DFT results

1. bcc Na(110)/tetragonal AgAlSe₂(101) interface: r2SCAN+rVV10 (remark: this method failed a lab check: work of separation) work of separation 0.979 J m-2
2. hexagonal PtSb(10-10)/hexagonal YB₂(11-20) interface: r2SCAN+rVV10 work of separation 1.96 J m-2, closest atomic contact across the interface 2.24 Å, interfacial contact potential 1.56 eV
3. cubic CeO₂(111)/orthorhombic Ag₃PS₄(010) interface: r2SCAN+rVV10 work of separation 0.552 J m-2, closest atomic contact across the interface 2.34 Å, interfacial dipole shift -0.733 eV
4. cubic AlP(110)/cubic La₂Hf₂O₇(110) interface: r2SCAN+rVV10 work of separation 1.18 J m-2, closest atomic contact across the interface 1.78 Å, interfacial dipole shift 1.69 eV
5. Fm-3m SrO(100) on F-43m ZnTe(110): r2SCAN+rVV10 work of separation 0.418 J m-2, closest atomic contact across the interface 1.91 Å, interfacial dipole shift -1.65 eV
6. WC-type MoP(0001)/spinel Mg₂GeO₄(111) interface: r2SCAN+rVV10 (remark: this method failed a lab check: work of separation) work of separation 3.33 J m-2
7. TaN(11-20) (P-6m2)/palmierite-type Ba₃P₂O₈(0001) interface: r2SCAN+rVV10 (remark: this method failed a lab check: work of separation) work of separation 1.29 J m-2
8. rhombohedral RbHoO₂(0001)/orthorhombic SrGd₂O₄(100) interface: r2SCAN+rVV10 work of separation 1.01 J m-2, closest atomic contact across the interface 2.66 Å, interfacial dipole shift -2.61 eV
9. CrB-type TaB(001)/orthorhombic NbB(001) interface, lattice match 3: r2SCAN+rVV10 work of separation 7.59 J m-2, closest atomic contact across the interface 1.89 Å, interfacial contact potential 0.235 eV
10. P63/mmc La(0001) on F-43m BAs(111)A, fit 3: r2SCAN+rVV10 (remark: this method failed a lab check: work of separation) work of separation 3.44 J m-2
11. R-3m RbDyO2(10-14) on Pnma SrY2O4(101), fit 2: r2SCAN+rVV10 work of separation 1.35 J m-2, closest atomic contact across the interface 2.23 Å, interfacial dipole shift -0.856 eV
12. C15 ScNi₂(100)/cubic HfRu(100) interface: r2SCAN+rVV10 work of separation 3.95 J m-2, closest atomic contact across the interface 2.38 Å, interfacial contact potential -0.667 eV
13. tetragonal AgLaOS(001)/PbFCl-type LaSF(001) interface, lattice match 2: r2SCAN+rVV10 work of separation 1.15 J m-2, closest atomic contact across the interface 2.66 Å, interfacial dipole shift -0.329 eV
14. cubic RbGeI₃(110)/hexagonal MoSe₂(0001) interface: r2SCAN+rVV10 work of separation 0.157 J m-2, closest atomic contact across the interface 3.65 Å, interfacial dipole shift -0.118 eV
15. bcc Mo(111)/tetragonal SrMoO₄(001) interface: r2SCAN+rVV10 (remark: this method failed a lab check: work of separation) work of separation 1.68 J m-2
16. cubic SrF₂(111)/tetragonal Cu₂HgSiTe₄(110) interface: r2SCAN+rVV10 work of separation 0.263 J m-2, closest atomic contact across the interface 2.00 Å, interfacial dipole shift -0.868 eV
17. α-Ga(111)/phase III KNO₃(11-20) interface, lattice match 2: r2SCAN+rVV10 (remark: this method failed a lab check: work of separation) work of separation 0.316 J m-2
18. Fm-3m ZrN(100) on Imma Ca3GeO(121): r2SCAN+rVV10 (remark: this method failed a lab check: work of separation) work of separation 0.696 J m-2
19. fcc Al(111)/orthorhombic NbB(111) interface: r2SCAN+rVV10 work of separation 3.28 J m-2, closest atomic contact across the interface 2.20 Å, interfacial contact potential -0.0942 eV
20. fcc Pt(100)/monoclinic HfO₂(10-1) interface: r2SCAN+rVV10 (remark: this method failed a lab check: work of separation) work of separation 1.62 J m-2
21. P21/c MoO2(010) on P4/mmm TiAl(110), fit 3: r2SCAN+rVV10 work of separation 2.73 J m-2, closest atomic contact across the interface 1.84 Å, interfacial contact potential 1.90 eV
22. I4/mmm TiAl3(112) on Pm-3m HoTl(110): r2SCAN+rVV10 work of separation 2.21 J m-2, closest atomic contact across the interface 2.77 Å, interfacial contact potential 0.480 eV
23. Pnnm Bi2O2S(021) on P63/mmc InSe(0001): r2SCAN+rVV10 work of separation 0.251 J m-2, closest atomic contact across the interface 3.40 Å, interfacial dipole shift 0.102 eV
24. R-3m RbSmO2(0001) on P42/mnm SnO2(100): r2SCAN+rVV10 work of separation 0.549 J m-2, closest atomic contact across the interface 2.95 Å, interfacial dipole shift -3.96 eV
25. orthorhombic LaYO₃(001)/tetragonal CuInSe₂(110) interface, lattice match 2: r2SCAN+rVV10 work of separation 1.01 J m-2, closest atomic contact across the interface 2.00 Å, interfacial dipole shift -0.607 eV
26. cubic ZrN(100)/orthorhombic Te₂SO₇(010) interface: r2SCAN+rVV10 (remark: this method failed a lab check: work of separation) work of separation 1.07 J m-2
27. Mo(110) in contact with MgF₂(100): r2SCAN+rVV10 (remark: this method failed a lab check: a work of adhesion's change between two substrates) work of separation 0.660 J m-2, metal–substrate work of adhesion Wa (not exceeding 2σ_metal) 0.655 J m-2, contact angle θ 144 degrees
28. tetragonal Pr₂O₂Te(103)/cubic Ge(110) interface, lattice match 3: r2SCAN+rVV10 work of separation 1.02 J m-2, closest atomic contact across the interface 1.89 Å, interfacial dipole shift -1.04 eV
29. orthorhombic Ca₂Si(100)/chalcopyrite CuBS₂(103) interface: r2SCAN+rVV10 work of separation 1.51 J m-2, closest atomic contact across the interface 2.19 Å, interfacial dipole shift -1.67 eV
30. P6/mmm LaGa2(0001) on P63mc CdSe(10-10): r2SCAN+rVV10 (remark: this method failed a lab check: work of separation) work of separation 1.84 J m-2
31. trigonal InSiTe₃(0001)/hexagonal MoTe₂(0001) interface: r2SCAN+rVV10 work of separation 0.266 J m-2, closest atomic contact across the interface 3.83 Å, interfacial dipole shift 0.0154 eV
32. monoclinic Zn₃Mo₂O₉(001)/tetragonal SrWO₄(112) interface: r2SCAN+rVV10 work of separation 1.03 J m-2, closest atomic contact across the interface 1.97 Å, interfacial dipole shift 0.271 eV